{"compound": "Ba2CaO3", "space_group": "Immm", "method": "r2SCAN+D4", "ΔHf [eV/atom]": -2.9}
{"compound": "Zr₂N₂O", "space_group": "I4/mmm, no. 139", "method": "TM", "ΔHf [eV/atom]": -2.1}
{"compound": "YLaO₂", "space_group": "R3̄m, no. 166", "method": "r2SCAN meta-GGA", "ΔHf [eV/atom]": -3.1}
{"compound": "ZrHf₂N", "space_group": "Immm, no. 71", "method": "DFT-LDA", "ΔHf [eV/atom]": -1.2}
{"compound": "Mg₆CdS₇", "space_group": "R3m, no. 160", "method": "DFT (PBEsol)", "ΔHf [eV/atom]": -1.3}
{"compound": "TiW2N3", "space_group": "Cm", "method": "r2SCAN meta-GGA", "ΔHf [eV/atom]": -0.9}
{"compound": "CrV₇", "space_group": "P4̄m2, no. 115", "method": "r2SCAN+rVV10", "ΔHf [eV/atom]": 0.1}
{"compound": "Ag₄CuRh", "space_group": "Pmmm, no. 47", "method": "N12", "ΔHf [eV/atom]": 0.2}
{"compound": "TaMo7", "space_group": "Cmmm", "method": "DFT-LDA", "remark": "doubtful: it includes the strain energy of another functional's geometry", "ΔHf [eV/atom]": 0.0}
{"compound": "Sr₃BaO₄", "space_group": "Cmmm, no. 65", "method": "DFT (PBEsol)", "ΔHf [eV/atom]": -2.7}
{"compound": "TiWC₂", "space_group": "P31m, no. 157", "method": "r2SCAN+SOC", "ΔHf [eV/atom]": -0.1}
{"compound": "Al4NP2As", "space_group": "Amm2", "method": "vdW-DF-cx", "remark": "doubtful: it includes the strain energy of another functional's geometry", "ΔHf [eV/atom]": -0.6}
{"compound": "SnPdRh₂", "space_group": "I4/mmm, no. 139", "method": "RPA@r2SCAN", "ΔHf [eV/atom]": -0.3}
{"compound": "RhCuAl2", "space_group": "P4/mmm", "method": "GAM", "ΔHf [eV/atom]": -0.6}
{"compound": "SnCuAu₂", "space_group": "R3m, no. 160", "method": "SG4", "ΔHf [eV/atom]": 0.0}
{"compound": "HfZrNbTe6", "space_group": "P3m1", "method": "optPBE-vdW", "ΔHf [eV/atom]": -0.7}
{"compound": "PtLaGe₃", "space_group": "I4mm, no. 107", "method": "HSE06 hybrid DFT", "ΔHf [eV/atom]": -0.9}
{"compound": "In4AlN5", "space_group": "R3m", "method": "BEEF-vdW", "ΔHf [eV/atom]": -0.1}
{"compound": "GaIn₃Te₂S₂", "space_group": "Cm, no. 8", "method": "r2SCAN+rVV10", "remark": "doubtful: it includes the strain energy of another functional's geometry", "ΔHf [eV/atom]": -0.5}
{"compound": "NaCsH₂", "space_group": "R3m, no. 160", "method": "PBEsol+D4", "ΔHf [eV/atom]": -0.2}
{"compound": "Cu₂Ba", "space_group": "P6/mmm, no. 191", "method": "PET-OMat-S (machine-learned potential)", "ΔHf [eV/atom]": 0.0}
{"compound": "Be₄TeSe₃", "space_group": "Amm2, no. 38", "method": "MACE-MPA-0 (machine-learned potential)", "ΔHf [eV/atom]": -0.6}
{"compound": "Al₃NiRu₂", "space_group": "Cmmm, no. 65", "method": "HSE06 hybrid DFT", "remark": "doubtful: it includes the strain energy of another functional's geometry", "ΔHf [eV/atom]": -0.9}
{"compound": "Zn₄YBa", "space_group": "Immm, no. 71", "method": "vdW-DF3-opt2", "ΔHf [eV/atom]": -0.3}
{"compound": "NbTa₂Si₂", "space_group": "P4/mbm, no. 127", "method": "r2SCAN meta-GGA", "ΔHf [eV/atom]": -0.6}
{"compound": "Pb₄Se₃Te", "space_group": "C2/m, no. 12", "method": "r2SCAN meta-GGA", "ΔHf [eV/atom]": -0.6}
{"compound": "HgMgGe₂As₃P", "space_group": "P1, no. 1", "method": "r2SCAN meta-GGA", "ΔHf [eV/atom]": -0.2}
{"compound": "CaSrNI", "space_group": "R3m, no. 160", "method": "r2SCAN meta-GGA", "ΔHf [eV/atom]": -1.4}
{"compound": "PtPd₂Rh₃O₆", "space_group": "C2/m, no. 12", "method": "MACE-MPA-0 (machine-learned potential)", "ΔHf [eV/atom]": -0.6}
{"compound": "RhIrMoW", "space_group": "Pmmm, no. 47", "method": "r2SCAN meta-GGA", "ΔHf [eV/atom]": -0.2}
{"compound": "AuCaBa₂", "space_group": "P4/mmm, no. 123", "method": "AM05", "ΔHf [eV/atom]": -0.3}
{"compound": "ZnLaPt2Al2", "space_group": "P-3m1", "method": "SevenNet-l3i5 (machine-learned potential)", "ΔHf [eV/atom]": -0.9}